compound; space group; case; method; remark; average volume per atom [Å3/atom]
Sr2AsI; R-3m; -; hybrid DFT (HSE06); -; 36
Sc2CH2; No. 164; -; hybrid DFT (HSE06); -; 11
Cu2YLaO2Te2; No. 99; -; hybrid DFT (HSE06); -; 20
Zr4CN3; No. 166; under 9 GPa pressure; hybrid DFT (HSE06); -; 12
PbHf3Ba4O12; No. 123; -; AM05; -; 15
Mo2SSeTe2; No. 160; +2.4% biaxial strain parallel to (0001); DFT (LDA); -; 22
Ag2CaGeCl6; R3; -; DFT (LDA); -; 23
Cu2CdGeSe3Te; Cm; +1% uniaxial strain along [010]; DFT-PBEsol; -; 24
ZnNiBaH6; No. 187; -; DFT (r2SCAN); -; 10
PbSn3Se4; Cmmm; -; DFT-PBEsol; -; 27
InGaS3; P63/mmc; -; DFT (LDA); -; 21
BiGaSr2O6; No. 12; -; DFT (r2SCAN); -; 13
SnAgNaMgS4; No. 82; [001] axis strained uniaxially by +0.8%; DFT-PBEsol; -; 24
AlRh2Hf; No. 225; -; OFR2; -; 15
MgCd5S5Se; No. 156; -; DFT-PBEsol; -; 25
NaSrScF6; P312; -; hybrid DFT (HSE06); -; 16
Hf3Ti2In; Cmmm; -; DFT (r2SCAN); -; 20
Sn2Ca2SiP; No. 99; -; mBEEF; -; 27
HfSH2; No. 160; -; DFT (LDA); -; 10
VNi; P4/mmm; -; optB86b-vdW; -; 12
Pt2MoSe4Te2; No. 12; -; optPBE-vdW; -; 24
Hf3GeO8; No. 215; -; PET-OMAD-S (machine-learned potential); -; 10
Si7C; No. 115; -2.4% biaxial strain parallel to (110); DFT (r2SCAN); -; 17
InAuIrZr; No. 216; -; hybrid DFT (HSE06); -; 18
Ba2RuRhSi2; P-4m2; -; hybrid DFT (HSE06); doubtful: it relaxed to a cell whose proportions differ from the given one's by over 8%; 29
Al2GaP2As; No. 156; [11-20] axis strained uniaxially by +1%; PBEsol+D3(BJ); -; 21
Al2Ga2P2BiSb; No. 25; -; DFT (LDA); -; 24
BiAlO3; Cm; -; hybrid DFT (HSE06); -; 12
NiPtCo4; No. 191; under 6 GPa pressure; DFT (r2SCAN); -; 11
InAgAu4; No. 12; -; DFT-PBEsol; -; 18
CdPb4STe4; No. 166; -; DFT (r2SCAN); -; 32
Mn3N; No. 182; -; DFT (r2SCAN); "not the ground state; doubtful"; 12